Computed values

compound	system	theory	remark	result
wet-chemical oxidation of the Ge–Ge bond in the germanium model GeH2(OH)-GeH3 with aqueous H2O2 as the oxidant	reactants plus 3 explicit H2O, etchant conc. 1 M, multistep oxidative route	ωB97M-V/SMD//B3LYP-D4	this method missed its lab check	Eel(reactant complex) − Eel(separated reactants) -33.9 kJ/mol; TS1 electronic energy relative to infinitely separated reactants (Ge-O bond forming, 2 H transfers) 44.5 kJ/mol; ΔE_elec of the intermediate (adduct) vs. separated reactants 43.3 kJ/mol; electronic energy of the second transition state relative to the separated reactants (Ge-O forms, Ge-Ge breaks and O-O breaks) 98.3 kJ/mol; ΔE_elec of the product complex vs. separated reactants -414.7 kJ/mol
Si–O bond cleavage in SiF3-OSiH3 (a cluster model of SiO2) by H3PO4 in aqueous solution	3 additional explicit water molecules, 1 M etchant, associative mechanism	ωB97M-V/SMD//B3LYP-D4	this method missed its lab check	Eel(reactant complex) − Eel(separated reactants) -38.0 kJ/mol; electronic energy of the first transition state (Si-O bond formation) relative to the separated reactants -39.5 kJ/mol; electronic energy change from the separated reactants to the first intermediate (adduct) -54.8 kJ/mol; electronic energy of TS2 (Si–O bond formation) relative to separated reactants -36.4 kJ/mol; electronic energy of the adduct intermediate IM2 with respect to the separated reactants -63.5 kJ/mol; electronic energy of TS3 (H transfer) relative to the separated reactants -53.4 kJ/mol
the aqueous cleavage of the Hf-N bond of Hf(OH)3-NHHf(OH)3 (a cluster model of the oxidised surface of a nitride of Hf) by acid hydrolysis with H3O⁺	3 further explicit waters, etchant at 1 mol/L, hydrolysis	ωB97M-V/SMD//B3LYP-D4	this method missed its lab check; includes the metal's uptake of water; the metal may hold too few waters; forms with a further bridge, which can be much lower, were left out	Eel(reactant complex) − Eel(separated reactants) -270.2 kJ/mol; ΔE_elec of the product complex vs. separated reactants -323.3 kJ/mol
In–O bond cleavage in In(OH)2(H2O)-OIn(OH)2(H2O) (a cluster model of In2O3) by HF together with H3O⁺ in aqueous solution	3 additional explicit water molecules, 1 M preassociated etchant, incoming ligand binds to the metal first	ωB97M-V/SMD//B3LYP-D4	this method missed its lab check; includes the metal's uptake of water; the metal may hold too few waters; forms with a further bridge, which can be much lower, were left out	Eel(reactant complex) − Eel(separated reactants) -211.3 kJ/mol; electronic energy of the first transition state (In-F bond formation) relative to the separated reactants -187.3 kJ/mol; electronic energy change from separated reactants to the intermediate in which the metal has gained a ligand other than water and the bond is still intact -219.2 kJ/mol; E_elec(TS2, In–O breaking and H transfer) − E_elec(separated reactants) -156.6 kJ/mol; ΔE_elec of the product complex vs. separated reactants -174.4 kJ/mol
HF-mediated Si–O bond cleavage of Si(OH)F2-OH in water	3 additional explicit water molecules, 1 M etchant, associative mechanism	ωB97M-V/SMD//B3LYP-D4	this method missed its lab check	Eel(reactant complex) − Eel(separated reactants) -36.4 kJ/mol; electronic energy of TS1 (Si–F bond formation and H transfer) relative to the separated reactants -21.5 kJ/mol; electronic energy change from the separated reactants to the first intermediate (adduct) -60.6 kJ/mol; ΔE_elec of the H-transfer transition state TS2 vs. separated reactants -44.8 kJ/mol; electronic energy of the adduct intermediate IM2 with respect to the separated reactants -50.9 kJ/mol; ΔE_elec of the product complex vs. separated reactants -55.7 kJ/mol
F⁻-induced Si–O bond scission in Si(CH3)(OH)2–OSiH3 (low-k SiCOH cluster model) in aqueous solution	3 additional explicit water molecules, 1 M etchant, associative mechanism	ωB97M-V/SMD//B3LYP-D4	this method missed its lab check	Eel(reactant complex) − Eel(separated reactants) -57.8 kJ/mol; electronic energy of the first transition state (Si-F bond formation) relative to the separated reactants -8.6 kJ/mol; ΔE_elec of the intermediate (adduct) vs. separated reactants -40.0 kJ/mol; electronic energy ΔE of the second TS (rupture of the Si–O bond) measured from the separated reactants -15.4 kJ/mol; ΔE_elec of the product complex vs. separated reactants -40.0 kJ/mol
the aqueous oxidation of the Si-Si bond of Si(OSiH3)(SiH3)2-SiH3 (a cluster model of silicon under its native oxide) by H2O2	3 further explicit waters, etchant at 1 mol/L, multistep oxidation	ωB97M-V/SMD//B3LYP-D4	this method missed its lab check	Eel(reactant complex) − Eel(separated reactants) -29.2 kJ/mol; TS1 electronic energy relative to infinitely separated reactants (Si-O bond forming, 2 H transfers) 24.0 kJ/mol; ΔE_elec of the intermediate (adduct) vs. separated reactants 22.5 kJ/mol; electronic energy of the second transition state relative to the separated reactants (Si-O forms, Si-Si breaks, O-O breaks and H transfer) 50.6 kJ/mol; ΔE_elec of the product complex vs. separated reactants -552.0 kJ/mol
Ge–Te bond cleavage in GeH2(OH)-TeGeH3 (a cluster model of GeTe) by HBr in aqueous solution	direct reaction with 1 M pre-associated etchant without forming an adduct, 3 extra explicit solvent waters	ωB97M-V/SMD//B3LYP-D4	this method missed its lab check	Eel(reactant complex) − Eel(separated reactants) -46.0 kJ/mol; ΔE_elec of the product complex vs. separated reactants -2.5 kJ/mol